Computed values

compound  symmetry  case  method  remark  energy of formation [eV]
Au12AgIn3  Amm2  neutral Ag-on-In antisite (site 1 of 2), 32-atom cell, from the pure elements  HSE06 hybrid DFT  doubtful: it includes the strain energy of another functional's geometry  0.47
Hf₃PtAl₃Ge₂  P31m  neutral Ge antisite on the Al site (GeAl), 27-site supercell, all Δμ = 0 relative to the elemental phases  DFT (PBEsol)  -  0.87
TaNiGe  P-62m  neutral Ni-on-Ta antisite, 27-atom cell, from the pure elements  DFT-LDA  doubtful: it includes the strain energy of another functional's geometry  0.55
YRh₇  Fm3̄m  neutral vacant Rh site (VRh) (next to 12 Rh), yttrium-rich, 32 atoms/cell  HSE06 hybrid DFT  doubtful: it includes the strain energy of another functional's geometry  2.92
TaWN  P31m  neutral vacant N site (VN) (site 2 of 2), 27-site supercell, all Δμ = 0 relative to the elemental phases  DFT (PBEsol)  -  2.26
Ta8Zn  I4/mmm  neutral Ta vacancy (next to 12 Ta and 2 Zn), 27-atom cell, Zn-rich  r2SCAN meta-GGA  -  3.18
Sr₂Ir₂CuSi₃  Amm2  neutral Cu antisite on the Si site (CuSi) (next to 4 Ir and 1 Si), 32-site supercell, all Δμ = 0 relative to the elemental phases  MACE-MPA-0 (machine-learned potential)  -  2.12
Ga₇P₃As₄  R3m  neutral vacant As site (VAs) (site 2 of 4), 42-site supercell, all Δμ = 0 relative to the elemental phases  HSE06 hybrid DFT  doubtful: it includes the strain energy of another functional's geometry  3.73